{"compound": "YIrZn", "space_group": "P31m, No. 157", "system": "Sc substitutional on Y, sublattice concentration 1/9", "method": "HSE06", "remark": "doubtful: it includes the strain energy of another functional's geometry", "energy of substitution [eV]": 0.09}
{"compound": "CuCoSnS4", "space_group": "Imma", "system": "Al substituting for Co, 1 in 4", "method": "BEEF-vdW", "remark": "doubtful: it includes the strain energy of another functional's geometry", "energy of substitution [eV]": -1.97}
{"compound": "Sc₂In₃GaN₆", "space_group": "Cm, No. 8", "system": "O substitutional on N (site 6 of 6), sublattice concentration 1/24", "method": "HSE06", "remark": "doubtful: it includes the strain energy of another functional's geometry", "energy of substitution [eV]": -1.80}
{"compound": "Mg₄YAu₅", "space_group": "P4/mmm, No. 123", "system": "Al substitutional on Mg (next to 8 Au and 6 Mg), sublattice concentration 1/16", "method": "r2SCAN", "energy of substitution [eV]": 0.40}
{"compound": "Sr₄Mg₃", "space_group": "Cmmm, No. 65", "system": "Li substitutional on Mg, sublattice concentration 1/12", "method": "PET-OMat-S (machine-learned potential)", "energy of substitution [eV]": 0.18}
{"compound": "Ti₄AuC₂As", "space_group": "P6̄m2, No. 187", "system": "Li substitutional on Au, sublattice concentration 1/4", "method": "HSE06", "remark": "doubtful: it includes the strain energy of another functional's geometry", "energy of substitution [eV]": 0.84}
{"compound": "Ge13C", "space_group": "I-4m2", "system": "Sb substituting for Ge (site 4 of 7), 1 in 26", "method": "N12", "remark": "doubtful: it includes the strain energy of another functional's geometry", "energy of substitution [eV]": 0.83}
{"compound": "Ba2LaTaO6", "space_group": "R-3", "system": "Zr substituting for La, 1 in 4", "method": "PBEsol", "energy of substitution [eV]": 0.60}
{"compound": "USbS", "space_group": "P4/nmm, No. 129", "system": "Ti substitutional on U, sublattice concentration 1/8", "method": "LDA", "energy of substitution [eV]": 1.04}
{"compound": "Al8C3N4", "space_group": "R-3m", "system": "Sn substituting for Al (next to 1 C and 3 N), 1 in 24", "method": "HSE06", "remark": "doubtful", "energy of substitution [eV]": 2.87}
{"compound": "pyrite-type PbO2", "space_group": "Pa-3", "system": "Se substituting for Pb, 1 in 8", "method": "LDA", "remark": "doubtful: it includes the strain energy of another functional's geometry", "energy of substitution [eV]": 1.28}
{"compound": "Ta₄Cr₃", "space_group": "Cmmm, No. 65", "system": "W substitutional on Ta (15-fold site), sublattice concentration 1/16", "method": "AM05", "remark": "doubtful: it includes the strain energy of another functional's geometry", "energy of substitution [eV]": 0.42}
{"compound": "L12 Ni₃Sn", "space_group": "Pm3̄m, No. 221", "system": "Ag substitutional on Ni, sublattice concentration 1/24", "method": "r²SCAN+rVV10", "energy of substitution [eV]": 0.88}
{"compound": "Nb", "system": "substitutional Fe, sublattice concentration 1/32", "method": "HSE06", "remark": "doubtful: it includes the strain energy of another functional's geometry", "energy of substitution [eV]": 1.26}
{"compound": "MgLa₂Si₂", "space_group": "P4/mbm, No. 127", "system": "Ca substitutional on La, sublattice concentration 1/12", "method": "LDA", "remark": "doubtful: it includes the strain energy of another functional's geometry", "energy of substitution [eV]": 0.51}
{"compound": "Hf7C3", "space_group": "R-3m", "system": "Zr substituting for Hf (site 4 of 4), 1 in 28", "method": "r2SCAN", "energy of substitution [eV]": 0.05}